Calculated properties

compound & symmetry & theory & remark & result \\
\hline
Cs$_3$VO$_2$(SO$_4$)$_2$ & P2/c & r2SCAN meta-GGA & - & occupation n_5p per Cs atom 6.0; normalized first moment of the occupied Cs 5p projected density of states about the VBM -5.82 eV; occupation n_3d per V atom 3.0; normalized first moment of the occupied V 3d projected density of states about the VBM -2.72 eV; occupation n_3p per S atom 1.2; normalized first moment of the occupied S 3p projected density of states about the VBM -6.00 eV \\
SrCoF$_4$ & I4$_1$/a & r²SCAN+U & elastically unstable & D$_{calc}$ 4.30 g cm⁻³ \\